First-principles data

Formula & Case & Theory & Remark & Energy of the transition state relative to the neutral passivated site alone and a hole at the valence-band edge of Si [eV] \\
\hline
interface between SiO$_{2}$ and Si(001) in model 3 & Si dangling bond (backed by three Si, a centre of the Pb family) near the interface, 0.9 Å into the Si from interface 1, total charge +1, reaction: Si-F → bare Si + F in a nearby bond & HSE06 & one path at one site in one model; more than one step, with one saddle converged; not checked against measurements & 3.20 \\